Calculated properties

PBEsol gives PdOsP2Se2 (P21) a ΔHf of -0.5 eV/atom. r²SCAN gives Ca₂LuO₂N (I4/mmm) an atomic volume of 14 Å³/atom.